Simulation summary

r²SCAN gives K2MnCr2S6 (C2/m) a mean spins with what they induce (Mn) of 3 μB and a mean spins with what they induce (Cr) of 3 μB.

r2SCAN+U+rVV10 predicts that RbMn2Cl5 (Cmcm) has a mean spins with what they induce (Mn) of 5 μB.

r²SCAN gives VRh4Zn2Sn (P4/mmm) a mean spins with what they induce (V) of 1.42 μB.

r2SCAN+U gives Bi3CoO6 (Cmc21) a mean spins with what they induce (Co) of 4 μB.

r²SCAN predicts that V2MoTe6 (C2/m) has a mean spins with what they induce (V) of 1.19 μB and a mean spins with what they induce (Mo) of 1.33 μB.

r²SCAN predicts that Rb4RhO4 (I4/m) has a mean spins with what they induce (Rh) of 3 μB.

r²SCAN gives CuCrHfS4 (Cm) a mean spins with what they induce (Cr) of 3 μB.

r²SCAN predicts that Ba4GdMn3O12 (R-3m) has a mean spins with what they induce (Gd) of 6.83 μB.

r2SCAN+rVV10 gives Cs2GdYTe4 (P-3m1) a mean spins with what they induce (Gd) of 7 μB.

r2SCAN+U gives SrCu(OH)4·H2O (P2/c) a mean spins with what they induce (Cu) of 1 μB.

r2SCAN+U gives LiEuP3O9 (P-1) a mean spins with what they induce (Eu) of 7 μB.

r2SCAN+rVV10 gives AgV2F12 (P-1) a mean spins with what they induce (Ag) of 1 μB.

r²SCAN predicts that Ni3Ir (Pm-3m) has a mean spins with what they induce (Ni) of 0.88 μB and a mean spins with what they induce (Ir) of 0.70 μB.

r²SCAN predicts that Hg2PdF6 (P42/mnm) has a mean spins with what they induce (Pd) of 2 μB.

r²SCAN gives Nb6AuAl (Pm-3) a mean spins with what they induce (Nb) of 0.32 μB.

r2SCAN+U predicts that SrFeO3 (strontium ferrate(IV)) (C222_1) has a mean spins with what they induce (Fe) of 4 μB.

r²SCAN predicts that Hf3Zr3CoGa2 (P-62m) has a mean spins with what they induce (Zr) of 0.26 μB and a mean spins with what they induce (Co) of 0.13 μB.

r2SCAN+U gives Ra2VF6 (P2_1/c) a mean spins with what they induce (V) of 3 μB.

r²SCAN predicts that La3CuAl2O9 (P-3m1) has a mean spins with what they induce (Cu) of 1.93 μB.

r²SCAN gives CaMo2O4 (Fd-3m) a mean spins with what they induce (Mo) of 2.74 μB.

r2SCAN+U+rVV10 predicts that Tl2MoBr4Cl2 (C2/m) has a mean spins with what they induce (Mo) of 2 μB.

r2SCAN+U gives Ca2TaMoO6 (C2/m) a mean spins with what they induce (Mo) of 3 μB.

r²SCAN predicts that CaZn2IrO6 (C2/c) has a mean spins with what they induce (Ir) of 2.7 μB.

r²SCAN predicts that Ca2CoC (I-42d) (remark: With all its spins parallel, the crystal lies 90 meV per spin above this order in r2SCAN, which is far less than in the model. So its spins don't follow the model, and none of these values can be relied on) has a mean spins with what they induce (Co) of 0.81 μB.

r²SCAN gives Rb6PaO6 (R-3) a mean spins with what they induce (O) of 0.17 μB.

r2SCAN+U predicts that Na2NiNpO6 (I4/mmm) has a mean spins with what they induce (Ni) of 1 μB.

r2SCAN+rVV10 gives CsGdBeTe3 (Cmcm) a mean spins with what they induce (Gd) of 7 μB.

r²SCAN gives Fe(SO4)2 (C2/m) a mean spins with what they induce (Fe) of 3.98 μB.

r²SCAN gives Ca3MnN3 (P6_3/m) a mean spins with what they induce (Mn) of 2 μB.

r²SCAN predicts that FrMnAs (P4/nmm) has a mean spins with what they induce (Mn) of 4.65 μB.

r2SCAN+U gives MnTi2GeO6 (R3) a mean spins with what they induce (Mn) of 5 μB.

r²SCAN gives Na2Cr2SnSe6 (C2/m) a mean spins with what they induce (Cr) of 3 μB.